DFT results

| crystal | case | functional | remark | result |
|---|---|---|---|---|
| bare, unpassivated (10-10) AlN | C atom (bonded to 2 C and O, and to N of the surface) of intact adsorbed acetylacetone (enol), coverage 1.08 per nm² | HSE06 ΔSCF on r²SCAN+rVV10 geometries | not checked against measurements; at best metastable, as a reacted form is lower | shift in carbon 1s binding energy from that of carbon bonded to O and 2 C in gaseous acetylacetone at heavy-atom distances of 1.31, 1.38 and 1.49 Å 0.04 eV |
| a-Si3N4 surface at coverages of 4.3 nm⁻² for NH2 and 4.3 nm⁻² for NH | C atom (in a molecule with no bond to the surface; bonded to H and 2 O) of intact adsorbed HCOOH, coverage 0.86 per nm² | r²SCAN ΔSCF on r²SCAN+rVV10 geometries | not checked against measurements; one small patch, and a learned potential made the glass; the surface is metastable, as it has a lower form; less sure, as electrons probably drifted into a level that the hole pulls down | C 1s binding energy shift vs. gaseous HCOOH (reference C bonded to H and 2 O) -2.77 eV; final-state (screening) part of the C 1s shift (relative to C bonded to H and 2 O in gaseous HCOOH) -1.72 eV |
| bare Ir(111) | C atom (in CO; bonded to O, and to Ir of the surface) of reacted COS (split into CO (on Ir) and S (on Ir)), coverage 0.98 per nm² | r²SCAN ΔSCF on r²SCAN+rVV10 geometries | not checked against measurements; other products may be lower | ΔBE(C 1s) vs. C bonded to O and S in COS(g), bare-surface work function added -3.70 eV; initial-state part of the C 1s shift (relative to C bonded to O and S in gaseous COS, after adding the adsorbate-free surface's work function) -0.09 eV; final-state (screening) part of the C 1s shift (relative to C bonded to O and S in gaseous COS, after adding the adsorbate-free surface's work function) -3.61 eV |
| SiO2 (amorphous, Si-CH3 coverage 4.1 nm⁻²) | C atom (in a molecule with no bond to the surface; bonded to 3 H and C; one of 3 alike) of intact adsorbed dicobalt hexacarbonyl tert-butylacetylene, coverage 0.69 per nm² | r²SCAN ΔSCF on r²SCAN+rVV10 geometries | not checked against measurements; one small patch, and a learned potential made the glass | core-level C 1s binding-energy shift (relative to C bonded to 3 H and C in gaseous CCTBA) -1.10 eV; initial-state part of the C 1s shift (relative to C bonded to 3 H and C in gaseous CCTBA) -0.51 eV; final-state (screening) part of the C 1s shift (relative to C bonded to 3 H and C in gaseous CCTBA) -0.59 eV |
| clean Ru(0001) | C atom (in C9H10O3Ru; bonded to 3 C, and to Ru of the surface) of reacted tricarbonyl(2,3-dimethylbutadiene)ruthenium (split into C8H10O2Ru (on Ru) and CO (on Ru)), coverage 0.99 per nm² | PBEsol ΔSCF on r²SCAN+rVV10 geometries | not checked against measurements; other products may be lower | core-level C 1s binding-energy shift (relative to C bonded to 3 C and Ru in gaseous Ru(dmbd)(CO)3, after adding the adsorbate-free surface's work function) -1.44 eV |
| hydroxylated m-HfO2(-111) slab with 2.3 singly coordinated and 2.3 bridge-bonded OH groups per nm² of surface | C atom (bonded to H, N and 2 C; one of 2 alike) of intact adsorbed SiH3(NiPr2), coverage 0.76 per nm² | r²SCAN ΔSCF on r²SCAN+rVV10 geometries | not checked against measurements | core-level C 1s binding-energy shift (relative to C bonded to H, N and 2 C in gaseous SiH3(NiPr2)) -0.85 eV; initial-state part of the C 1s shift (relative to C bonded to H, N and 2 C in gaseous SiH3(NiPr2)) 0.14 eV; final-state (screening) part of the C 1s shift (relative to C bonded to H, N and 2 C in gaseous SiH3(NiPr2)) -0.99 eV |
| clean Mo(110) | C atom (bonded to 3 H and C; one of 2 alike) of intact adsorbed 3-hexyne, coverage 0.89 per nm² | PBEsol ΔSCF on r²SCAN+rVV10 geometries | not checked against measurements | core-level C 1s binding-energy shift (relative to C bonded to 3 H and C in gaseous hexyne, after adding the adsorbate-free surface's work function) -1.06 eV |
| hydroxylated α-Al2O3(0001) termination with 15.3 μ-OH/nm² | C atom (in C2H5Al; bonded to 2 H, C and Al) of the adsorbed product of the step O-H* + O-AlEt2* → (O)2AlEt* + C2H6 (earlier: AlEt3 monomer binds at O-H and loses Et as C2H6), coverage 0.73 per nm² | r²SCAN ΔSCF on r²SCAN+rVV10 geometries | not checked against measurements; the product may have lower forms | C 1s BE shift from C bound to 2 H, C and Al in gas-phase TEAl -1.25 eV; initial-state part of the C 1s shift (relative to C bonded to 2 H, C and Al in gaseous AlEt3) -0.65 eV; final-state (screening) part of the C 1s shift (relative to C bonded to 2 H, C and Al in gaseous AlEt3) -0.60 eV |
| clean C54 TiSi2(001) surface | C atom (bonded to O and 2 C) of intact adsorbed hexafluoroacetylacetone (enol), coverage 0.64 per nm² | r²SCAN ΔSCF on r²SCAN+rVV10 geometries | not checked against measurements; the thin slab distorts; the surface is metastable, as it has a lower form | core-level C 1s binding-energy shift (relative to C bonded to O and 2 C in gaseous Hhfac, 1.23, 1.43 and 1.54 Å from its heavy neighbours, after adding the adsorbate-free surface's work function) -4.29 eV; initial-state part of the C 1s shift (relative to C bonded to O and 2 C in gaseous Hhfac, 1.23, 1.43 and 1.54 Å from its heavy neighbours, after adding the adsorbate-free surface's work function) -1.45 eV; final-state (screening) part of the C 1s shift (relative to C bonded to O and 2 C in gaseous Hhfac, 1.23, 1.43 and 1.54 Å from its heavy neighbours, after adding the adsorbate-free surface's work function) -2.84 eV |
| bare NiAl(110) | C atom (bonded to 3 H and C; one of 3 alike) of intact adsorbed AlEt3, coverage 1.08 per nm² | RPBE ΔSCF on r²SCAN+rVV10 geometries | not checked against measurements; the hole is probably overscreened in this small cell; a charge-transfer final state, so the main line may lie higher | core-level C 1s binding-energy shift (relative to C bonded to 3 H and C in gaseous AlEt3, after adding the adsorbate-free surface's work function) -1.16 eV |
| SiO2 on the polar faces of 4H-SiC (model 4) | C atom (bonded to 1 C at 1.52 Å and 3 Si at 1.95 to 2.01 Å; 1.5 Å from the defect's centre; 1.3 Å into the 4H-SiC from the interface at the Si face (0001) of 4H-SiC) at a C dangling bond (backed by three C, a C on a Si site of the top layer) (charge +1; 1.2 Å into the 4H-SiC from the interface at the Si face (0001) of 4H-SiC) in a stack | r²SCAN ΔSCF on HSE06 geometries | atoms' shifts narrowly missed their lab check; one small model of the interface | ΔE_B(C 1s) relative to the mean E_B inside the 4H-SiC without the defect 1.71 eV |
| Si0.5Ge0.5(100)-(2×1) with the dangling bond of every dimer atom saturated by one H | C atom (in C2H5O; bonded to 3 H and C) of reacted MeCHO (turned into C2H5O (with H from the slab, on Si)), coverage 0.82 per nm² | HSE06 ΔSCF on r²SCAN+rVV10 geometries | not checked against measurements; one random arrangement of the alloy; other products may be lower | core-level C 1s binding-energy shift (relative to C bonded to 3 H and C in gaseous MeCHO) -1.87 eV |
| Si(100)-(2×1) slab with one OH at the same end of every dimer in a row and one H at the opposite end | C atom (bonded to 3 H and Al; one of 2 alike) of intact adsorbed AlMe2Cl, coverage 0.85 per nm² | HSE06 ΔSCF on r²SCAN+rVV10 geometries | not checked against measurements | C 1s core-electron binding energy shift (ΔCEBE) relative to C attached to 3 H and Al in an isolated (CH3)2AlCl molecule -2.04 eV |
| clean Cu(111) | C atom (bonded to 2 H and C, and to Cu of the surface; one of 2 alike) of intact adsorbed C2H4, coverage 1.14 per nm² | PBEsol ΔSCF on r²SCAN+rVV10 geometries | not checked against measurements | ΔBE(C 1s) vs. C bonded to 2 H and C in C2H4(g) after adding Φ of the adsorbate-free surface -1.97 eV |
| bare amorphous InGaZnO4 | C atom (in C6H16NSi; bonded to 3 H and C; one of 4 alike) of reacted SiH3(NiPr2) (split into C6H16NSi (on Ga and O) and H (on Zn)), coverage 0.86 per nm² | PBEsol ΔSCF on r²SCAN+rVV10 geometries | not checked against measurements; one small patch, and a learned potential made the glass; other products may be lower | C 1s CLS vs. the C site with 3 H and one C as bonded neighbors in gas-phase SiH3(NiPr2) 0.33 eV |
| bare RuAl(110) | C atom (in C2H5O; bonded to 2 H, O and C) of reacted Si(OEt)4 (split into C6H15O3Si (on Al and Ru) and C2H5O (on Al and Ru)), coverage 1.00 per nm² | RPBE ΔSCF on r²SCAN+rVV10 geometries | not checked against measurements; other products may be lower | core-level C 1s binding-energy shift (relative to C bonded to 2 H, O and C in gaseous Si(OEt)4, after adding the adsorbate-free surface's work function) -1.40 eV |
| cubic BN | carbon-oxygen pair (CB–ON), charge 0, atom: C with 3 N at 1.46 to 1.47 Å, part of the defect | PBEsol ΔSCF on r²SCAN geometries | such values missed their lab check | C 1s core-level binding energy shift relative to substitutional C on the N site in charge state -1 3.81 eV |
| clean (010)-oriented NiSi surface (Pnma convention, b shorter than a and c) | C atom (bonded to H, 2 C and Pt) of intact adsorbed Pt(MeCp)Me3, coverage 0.89 per nm² | r²SCAN ΔSCF on r²SCAN+rVV10 geometries | not checked against measurements; the thin slab distorts; the surface is metastable, as it has a lower form; partly dissociated, with a bond stretched by over 18%; at best metastable, as a reacted form is lower | core-level C 1s binding-energy shift (relative to C bonded to H, 2 C and Pt in gaseous Pt(MeCp)Me3, 1.41, 1.43 and 2.33 Å from its heavy neighbours, after adding the adsorbate-free surface's work function) -1.25 eV; initial-state part of the C 1s shift (relative to C bonded to H, 2 C and Pt in gaseous Pt(MeCp)Me3, 1.41, 1.43 and 2.33 Å from its heavy neighbours, after adding the adsorbate-free surface's work function) 0.90 eV; final-state (screening) part of the C 1s shift (relative to C bonded to H, 2 C and Pt in gaseous Pt(MeCp)Me3, 1.41, 1.43 and 2.33 Å from its heavy neighbours, after adding the adsorbate-free surface's work function) -2.15 eV |
| 4H-SiC | boron-vacancy pair (BC–VC), 4H polytype, charge -1, on the C site with 4 Si at 1.89 Å, atom: C with 4 Si at 1.85 to 1.89 Å, 3.1 Å from the defect | HSE06 ΔSCF on r²SCAN geometries | such values missed their lab check | C 1s core-level shift relative to the same site in the perfect crystal -0.68 eV; C 1s binding energy minus its site-averaged value in the defect-free lattice -0.71 eV |
| TiN(111), with a full layer of O in the places of the next N, and H on one O in three | C atom (in C3H9Si; bonded to 3 H and Si; one of 3 alike) of the adsorbed product of the step O-H* + SiMe3(NMe2) → O-SiMe3* + HNMe2, coverage 1.08 per nm² | PBEsol ΔSCF on r²SCAN+rVV10 geometries | not checked against measurements; an idealized termination; the product may have lower forms; the hole is probably overscreened in this small cell | shift in carbon 1s binding energy, after adding the work function of the surface without adsorbate, from that of C bonded to 3 H and one Si in N,N-dimethyltrimethylsilylamine vapour -1.78 eV |